- CoCu2 (100) (C2/m), t_film = 6.1 Å: MEAM (force field) surface formation energy 1.49 J m-2